Computed values

an O vacancy decorated with 2 F near the interface of amorphous SiO2 on amorphous InGaZnO4 (model no. 2) (1.8 Å into the amorphous SiO2 from interface 2) was studied in r²SCAN (remark: one site in one model; not checked against measurements), where its reaction energy of passivation with F2 as the atomic reservoir, EF at midgap of amorphous InGaZnO4 (negative if exothermic) equals -6.08 eV and its E_pass for passivation with 2 HF molecules and H2 evolution, negative if exothermic, EF = midgap of amorphous InGaZnO4 equals -0.45 eV.

the reaction cyclo[C(CH)CHCHCHCHCH]* → cyclo[C(C)CHCHCHCHCH]* + H* on Mo(110) was studied in r²SCAN+rVV10//rev-vdW-DF2 (remark: the same calculation in rev-vdW-DF2 missed its lab check), where its energy barrier for the surface reaction from the adsorbed initial state equals 0.61 eV.

A Ga atom (neighbours O at 1.83, 1.85, 1.86 and 1.94 Å; nearest metal Zn at 2.87 Å; 4.58 Å from the defect) at an O vacancy (charge +1; the missing O was bonded to 1 In, 1 Ga and 2 Zn; nearest metals Zn at 1.8 Å, Ga at 1.9 Å, In at 2.2 Å, Zn at 2.4 Å and In at 3.4 Å) in amorphous 1:1:2 indium-gallium-zinc oxide was studied in r²SCAN (remark: a learned potential made the glass; it may ionize in a larger cell; this form is never the stable one in HSE06), where its local s spin magnetization inside the PAW sphere equals 0.006 electrons, its α minus β p-electron population in the atom's PAW sphere equals 0.004 electrons and its d component of the site-projected spin magnetisation (PAW sphere) equals 0.000 electrons.

The band of the Si-O stretch of OH bonded to Si (mixed with the motion of the slab's own bonds; 3 modes per cell) at the reacting site before the step O-H* + SiH3(NiPr2) → O-SiH3* + HNiPr2 on amorphous SiO2 slab bearing 4.1 OH per square nanometer of surface (1.5 nm² cell) was studied in PBEsol (remark: not checked against measurements; one small patch, and a learned potential made the glass; rough, from few k-points), where its total in-plane IR intensity per cell (both components added) equals 300 km/mol.

TiN (space group Fm-3m) (in tension along [210], other stresses relaxed) was studied in RPBE, where its tensile stress (true) at 1% extension equals 4.38 GPa, its tensile stress (true) at 2.5% extension equals 10.2 GPa, its tensile stress (true) at 5% extension equals 18.3 GPa, its tensile stress (true) at 7.5% extension equals 24.6 GPa and its tensile stress (true) at 10% extension equals 28.8 GPa.

SrPtGe (space group P213) (r2SCAN structure) was studied in LAK + Boltzmann transport with a constant mean free path (remark: the same calculation in r2SCAN missed its lab check), where its weak-field ordinary Hall coefficient at 295 K equals 11.6 ×10⁻¹⁰ m³/C.

Si-O hydrolysis aided by F⁻ (aqueous, SiO2 modeled as the cluster Si(OSiH3)(OH)2-OSiH3) (3 further explicit waters, etchant at 1 mol/L, an alternative to the lowest path found, associative path) was studied in ωB97M-V/C-PCM//B3LYP-D4 (remark: this method missed its lab check), where its Gibbs free energy of activation ΔG‡ at 25 °C for the greatest climb from the reactants or any previously reached minimum equals 68.7 kJ mol⁻¹.

Within ωB97X-D3(BJ), gaseous Zn(OH)(Me-amd) (name: (N,N'-dimethylacetamidinato)(hydroxo)zinc) is found to have a Hirshfeld partial charge on zinc of 0.55 e, a total Hirshfeld charge on the hydroxido ligand of -0.35 e and a Hirshfeld charge on the N,N'-dimethylacetamidinato ligand of -0.20 e.

Ce-doped polar orthorhombic ZrO2 (Pca2₁) with Ce on 6.25% of cation sites ((111) film at +1% biaxial strain, one quasi-random Zr30Ce2O64 cell) was studied in LDA (remark: not checked against measurements), where its mean static dielectric constant at fixed strain equals 27.0, its static relative permittivity εr along the film normal at constant strain equals 26.5, its ε∞ (mean) equals 5.65, its static relative permittivity εr along the long axis a at constant strain equals 22.9, its strain-clamped static dielectric constant εbb equals 29.1 and its static dielectric constant along the polar c axis at fixed strain equals 29.1.

Ga-doped SiGe (F-43m, 6.25% of Si sites substituted, 1.5×10²¹ cm⁻³) (ordered alloy, periodic array of neutral dopants, at the undoped r2SCAN lattice, no spin-orbit coupling) was studied in LAK on r²SCAN geometries (remark: not checked against measurements), where its EV − EF (undoped host with the same number of holes in jellium) equals 0.440 eV.

Within r²SCAN + T-matrix and Boltzmann transport, a vacancy on Zn's site in ZnInGaO4 (space group R3m) (ordered model, charge -2, no free-carrier scattering, 1e20 defects/cm³, averaged over directions) (remark: this method missed its lab check on dopants that give free carriers; the defect's scattering is probably a little low; the real, disordered material conducts heat much less well; a lower structure may have been missed; this charge state may not be the stable one) is found to have a κL at 200 K of 28.6 W m⁻¹ K⁻¹, a κL at 400 K of 13.8 W m⁻¹ K⁻¹ and a κL at 600 K of 9.29 W m⁻¹ K⁻¹.

Within LAK ΔSCF on r²SCAN geometries, an O atom (neighbours Ga at 1.86 Å (which has 4 O), Ga at 1.88 Å (4 O), Zn at 2.11 Å (4 O); 2.46 Å from the defect) at interstitial H (charge -1; as H on metal; nearest metals Zn at 1.6 Å, Zn at 1.8 Å, Ga at 2.8 Å, Ga at 2.9 Å and Ga at 3.1 Å) in a-Ga-Zn-O (cation ratio Ga:Zn = 1:2) (remark: not checked against measurements; a learned potential made the glass; usually not the lowest form at this charge; without the cell's charged background, about 0.2 eV higher per unit of positive charge) is found to have an EB(O 1s) − ⟨EB(O 1s, defect-free film)⟩ of -0.10 eV.